Simulation summary

MFM capacitor at V = 0 (film: Pca21 ZrO2 (001), both electrodes: Ir (110)), 8 cation planes thick, fcc Ir strained to fit the film, abrupt single-domain model, polarization counted from cubic fluorite, polarized from bottom to top, with one O moved from the film's outermost layer into the electrode at the bottom interface, one per 80 Å², neutral cell, planes counted from the interface that the polarization points away from; r2SCAN+rVV10 (remark: not checked against measurements); DOS at the Fermi level in cation layer 1: 0.044 per eV per cation; DOS at the Fermi level in cation layer 2: 0.0029 per eV per cation; DOS at the Fermi level in cation layer 3: 0.00018 per eV per cation; DOS at the Fermi level in cation layer 4: 1.2e-05 per eV per cation; DOS at the Fermi level in cation layer 5: 2.5e-05 per eV per cation; DOS at the Fermi level in cation layer 6: 0.00035 per eV per cation